Simulation summary

Crystal; Space group; Case; Method; Remark; Result
HfO2; Pca21; Co_Hf defect; HSE06; -; "nearest-neighbour Co–O distance, charge state -3 2.00 Å; Co dopant offset from the lattice site at q = -3 0.74 Å"
Pb2ZrTiO6; R3m; interstitial Co; r2SCAN; this charge state isn't settled; "nearest-neighbour Co–O distance, charge state +7 1.76 Å; nearest-neighbour Co–O distance, charge state +5 1.80 Å; nearest-neighbour Co–O distance, charge state +3 1.85 Å; nearest-neighbour Co–O distance, charge state +2 1.93 Å; nearest-neighbour Co–O distance, charge state +1 2.07 Å; nearest-neighbour Co–O distance, charge state 0 2.05 Å"
HfSiO4; I41/amd; interstitial Co; HSE06; -; "nearest-neighbour Co–O distance, charge state +3 1.86 Å; nearest-neighbour Co–O distance, charge state +2 1.94 Å; nearest-neighbour Co–O distance, charge state +1 1.97 Å; nearest-neighbour Co–O distance, charge state 0 1.91 Å; nearest-neighbour Co–O distance, charge state -1 1.89 Å; nearest-neighbour Co–O distance, charge state -2 2.00 Å"